Formula; Symmetry; Functional; Result
Ac2 Ga1 Os1; Pmmn; r²SCAN+rVV10; "density 10.48 g/cm3; E_hull (compound itself excluded from the hull) 64 meV per atom; cohesive energy per atom 5.09 eV/atom; D(EF) 0.75 per eV per atom"
Cr1 N3 Th2; Immm; DFT-r2SCAN; net magnetization 0.00 μ_B/atom